Calculated properties

ordered Ba$_{0.5}$Sr$_{0.5}$RuO$_{3}$ in Amm2, strained +3% in shear between [001] and [010] by AM05 → calculated VBM–CBM gap 0.00 eV